First-principles data

[RPBE//rev-vdW-DF2] dissociation of adsorbed SiH3N(CH3)2 into adsorbed N(CH3)2 and SiH3 on Si-terminated Mo3Si(110) with 7.4 preadsorbed Br atoms per nm², lateral cell area: 1.35 nm² (remark: it binds differently on the clean surface): ΔEa,app (covered − clean), with gas-phase reference states = 4.42 eV
[harmonic transition-state theory on optB88-vdW//rev-vdW-DF2] dissociation of adsorbed SiH3N(CH3)2 into adsorbed N(CH3)2 and SiH3 on Si-terminated NbSi2(10-12) with 16.9 preadsorbed Nb atoms per nm², lateral cell area: 1.53 nm² (remark: the same calculation in rev-vdW-DF2 missed its lab check on clean surfaces' barriers; the surface itself rearranges; counts from the reactant's rearranged layer; the layer is metastable; only an estimate, as no saddle converged; may be too fast, as any rise to the separated fragments isn't counted): log10 γ at 300 °C, γ = reaction probability per gas-surface collision = 0.0
[BEEF-vdW on rev-vdW-DF2 geometries] clean NiAl(110) surface, ordered monolayer of the thiol C2H6S (R-SH → RS* + ½ H2, R = ethyl), grafting density 4.33 molecules/nm², 1 per simulation cell (remark: this kind of calculation missed its lab check; such changes were mostly too negative): overlayer-induced change in work function ΔW = -1.11 eV
[rev-vdW-DF2] CH3CH2OH adsorbed on Ru(0001) precovered with 1.3 dmbd per nm², 1.59 nm² cell, dmbd: 2,3-dimethylbutadiene (remark: this method missed its lab check on clean surfaces; the clean surface's cell may differ in width): change in E_ads with respect to the pristine surface (positive = less strongly bound) = 0.09 eV